{"compound": "Cu4Ag3", "space_group": "I4/mmm", "method": "r2SCAN", "heat of formation [eV atom⁻¹]": 0.1}
{"compound": "Fe4TiZr3H4", "space_group": "Fmm2", "method": "SOGGA11", "heat of formation [eV atom⁻¹]": -0.3}
{"compound": "Sc2MoAl3", "space_group": "R-3m", "method": "GAM", "density of states N(E) averaged over approximately EF ± 0.4 eV [states/eV per atom]": 0.735}
{"compound": "In2Al3PAs4", "space_group": "Cm", "method": "r2SCAN", "average electron effective mass [mₑ]": 0.11}
{"compound": "IrLa3", "space_group": "Pnma", "system": "(100) facet, 3.7 Å film", "method": "r2SCAN+D3(BJ)", "specific surface energy [J/m^2]": 1.2}
{"compound": "Pd2GeO6", "system": "As substituting for O (next to 2 Ge and 1 Pd) in a sheet, 1 in 30", "method": "SCAN+rVV10", "net μ_spin per cell [μ_B]": 1, "maximum atom-resolved spin moment [μ_B]": 0.299}
{"compound": "Sn4ZrS10", "system": "phosphorus substituting for sulfur (site 2 of 5) in a sheet, 1 in 20", "method": "TM", "remark": "doubtful", "IP [eV]": 6.3}
{"compound": "Rb2TeO2F4", "system": "(110) film, about 10 Å thick ({10-10} on the underlying hexagonal axes), with Tl for the outermost Rb", "method": "PBEsol", "theoretical energy gap [eV]": 3.1}
{"compound": "SnGe2SeTe2", "space_group": "Cm", "system": "(010) facet, 8.4 Å film", "method": "HSE03", "electron affinity [eV]": 4.1}
{"compound": "SbTaO4", "space_group": "Pnna", "system": "molybdenum substituting for tantalum, 1 in 8", "method": "HSE06", "theoretical occupied-unoccupied gap [eV]": 2.026, "net μ_spin per cell [μ_B]": 1, "maximum atom-resolved spin moment [μ_B]": 0.521}
{"compound": "Y8C4Bi", "space_group": "C2/m", "system": "(110) facet, 6.9 Å film", "method": "PET-OMat-S (machine-learned potential)", "specific surface energy [J/m^2]": 0.9}
{"compound": "BiAl2SbO8", "space_group": "Cmmm", "method": "LDA", "remark": "doubtful: the gap is so narrow that the bands may be inverted", "hole effective mass (harmonic mean over directions) [mₑ]": 1.299}
{"compound": "PdNiSn4", "space_group": "P21/c", "system": "(010) surface, 10.4 Å film", "method": "r2SCAN", "avg. NN distance rNN [Å]": 2.588, "film thickness t from the outermost nuclear positions [Å]": 9.038, "minimum atomic pair distance r_min [Å]": 2.512}
{"compound": "AlZn4Au3Ca2", "space_group": "P-4m2", "system": "neutral zinc vacancy (site 3 of 3), 30-atom cell, from the pure elements", "method": "r2SCAN", "formation energy [eV]": 0.8}
{"compound": "SnGe11", "space_group": "Pmm2", "method": "r2SCAN", "density of states N(E) averaged over approximately EF ± 0.4 eV [states/eV per atom]": 0.030}
{"compound": "Bi3AsSe3", "space_group": "P21/m", "system": "(010) facet, 8.4 Å film", "method": "HSE06", "IP [eV]": 5.3}
{"compound": "AlTl2NaF6", "space_group": "Fm-3m", "method": "PBEsol", "C44 [GPa]": 20.05, "Poisson's ratio (Voigt–Reuss–Hill average)": 0.323, "longitudinal wave velocity of the polycrystalline aggregate [km/s]": 3.415, "S-wave velocity of the polycrystalline material [km/s]": 1.747, "Debye temperature ΘD from the average sound velocity [K]": 239.8}
{"compound": "GaMgAs", "space_group": "C2", "method": "HSE06", "theoretical smallest valence-to-conduction band gap at the same k-point [eV]": 0.741}
{"compound": "Ga4BaO7", "space_group": "P63/m", "method": "r2SCAN", "heat of formation [eV atom⁻¹]": -2.3}
{"compound": "PtIrBaO6", "space_group": "P312", "method": "OFR2", "density of states N(E) averaged over approximately EF ± 0.4 eV [states/eV per atom]": 0.416, "spin polarization near EF [%]": -4.01, "maximum atom-resolved spin moment [μ_B]": 1.175}
{"compound": "CuP2", "space_group": "P21/c", "system": "(001) facet, 13.7 Å film", "method": "PBEsol+D3(BJ)", "remark": "doubtful: it includes the strain energy of another functional's geometry", "specific surface energy [J/m^2]": 1.8}
{"compound": "HgKSe", "system": "thin film exposing the (001) face, about 7 Å thick (on the ordered crystal's own axes), with Rb for the outermost K", "method": "optB88-vdW", "IP [eV]": 2.9}
{"compound": "Ni3GeSe4", "space_group": "I-42m", "system": "(100) facet, 13.4 Å film", "method": "r2SCAN", "specific surface energy [J/m^2]": 0.7}
{"compound": "PtY4Se2S", "space_group": "P2/m", "system": "lanthanum substituting for yttrium (next to 2 Pt, 1 S and 3 Se), 1 in 16", "method": "r2SCAN+SOC", "remark": "doubtful: it includes the strain energy of another functional's geometry", "substitutional energy [eV]": -0.1}